First-principles data

* AlSiCN (P3m1, trigonal): HSE06 theoretical electronic band gap 4.50 eV
* FeRhCoSi (F-43m), +1% uniaxial strain along [001]: r2SCAN average DOS within approximately ±0.2 eV of the Fermi level 0.627 states/eV per atom, mean carrier speed at the Fermi energy 3.651 10⁵ m/s, spin polarization around the Fermi energy -50.43 %, highest spin moment of any atom 3.263 μB, E_strained − E_unstrained 0.386 meV atom⁻¹, σ (uniaxial, tension positive) 1.156 GPa